When K4Po2Te (#166) is calculated with r2SCAN+rVV10, the static dielectric constant is 9.
When HgBC4N4 (R-3) is calculated with r2SCAN, the static dielectric constant is 3.